Computed values

r2SCAN predicts that ScGa(BO3)2 in No. 148 has a V/N of 9.3 Å3/atom.
r2SCAN predicts that Rh2HfSn in No. 139 has a magnetic moment per atom of 0.00 μB per atom.
r2SCAN predicts that a NiOs(101) slab in No. 123 (treated as non-magnetic) has a work function Φ of 5.28 eV.
r2SCAN+rVV10 gives a N6S5(110) slab in No. 15 an E_surf of 0.16 J/m2.
r2SCAN gives a CrB-type ZrAl(111) slab a work function Φ of 4.14 eV.
r2SCAN+rVV10 predicts that a C4S6(10-1) slab in No. 14 has an E_surf of 0.17 J/m2.
r2SCAN gives Zr20Si16C in P1 (no spin) a V/N of 18.2 Å3/atom.
r2SCAN predicts that a perovskite CaTiO3(001) slab in No. 62 (remark: with the H2O split) has an energy of adsorption of H2O at a metal or metalloid ion site of -1.28 eV and a CO adsorption energy minus H2O adsorption energy on a metal/metalloid cation of 0.95 eV.
r2SCAN gives NaSr7Rh8Te8O48 in No. 5 a theoretical density of 5.34 g cm⁻³, an energy above the lowest-energy combination of other phases of 18 meV/atom and an E_coh of 4.49 eV/atom.
G₀W₀@r2SCAN predicts that Bi3ScO6 in No. 148 has a theoretical difference between the direct and fundamental G0W0 band gaps without excitonic effects of 0.14 eV.
r2SCAN gives an ordered LiBa0.5Sr0.5H3(221) slab in No. 225 an E_surf of 0.68 J/m2.
r2SCAN+rVV10 predicts that HfNi3 in No. 59 has a theoretical density of 11.72 g cm⁻³, an energy above the lowest-energy combination of other phases of 65 meV/atom, an E_coh of 5.80 eV/atom and a D(EF) of 0.39 per eV per atom.
r2SCAN predicts that a Fe3InGe2(20-21) slab in No. 191 has a work function Φ of 4.31 eV.
r2SCAN predicts that PuCuAl in No. 189 has a V/N of 19.1 Å3/atom.
r2SCAN predicts that Ta6Nb5Rh in Immm has a bulk modulus B of 199 GPa.
r2SCAN predicts that Zr4SiN2 in No. 63 has a magnetic moment per atom of 0.00 μB per atom.
r2SCAN predicts that the H interstitial (H_i) in Ca2Zr3O8 in No. 12 has a ΔV on adding one H atom of 1.5 Å3 and a change in total magnetization of the cell upon insertion of one H atom of 0.00 μB.
r2SCAN gives Pb4SnTeS4 in No. 160 a V/N of 27.7 Å3/atom.
r2SCAN+rVV10 gives a ZnIn2SiAs4(110) slab in No. 121 (remark: from the mean of two faces 0.3 eV apart) an electron affinity (semilocal DFT) of 4.38 eV and an ionisation potential from a semi-local functional of 5.18 eV.
HSE06 predicts that ZnGa2S4 in No. 111 has a formation energy of -0.86 eV/atom.
HSE06 gives AlSbI6 in P21/m a theoretical lowest direct bandgap of 2.28 eV and a bandgap calculated with spin–orbit coupling (SOC) of 2.12 eV.
r2SCAN predicts that a Bi11MnF36(011) slab in No. 5 has an E_surf of 0.45 J/m2.
r2SCAN+rVV10 predicts that rock-salt ScN has a formation energy of -2.26 eV/atom. In experiments on it, the formation enthalpy is -68 kcal/mol (298 K).
r2SCAN predicts that Fe5Ge2 in No. 12 has a V/N of 12.5 Å3/atom.